According to DFT (r2SCAN), Sr2PtRhO6 (C2/m, monoclinic) has a mean combined spin moment of each Rh atom and the polarization it induces of 1 μ_B. At the r²SCAN+U level, Ba2YCrO6 (Fm-3m, cubic) shows a mean combined spin moment of each Cr atom and the polarization it induces of 1 μ_B. According to DFT (r2SCAN), NaAgCrBr6 (P312, trigonal) has a mean combined spin moment of each Cr atom and the polarization it induces of 2.01 μ_B. At the r²SCAN+U level, Ba3CuTi2O8 (C2/m, monoclinic) shows a mean combined spin moment of each Cu atom and the polarization it induces of 1 μ_B.